DFT results

With r2SCAN+rVV10, we obtain for C2H5SH adsorbed on the clean AlN(10-10) surface (undissociated, 1.08 molecules/nm²) (remark: at best metastable, as a reacted form is lower in r2SCAN+rVV10) a d_min(S_ads-Al_surf) of 2.43 Å and a largest change in S-C bond length on adsorption of 0.016 Å.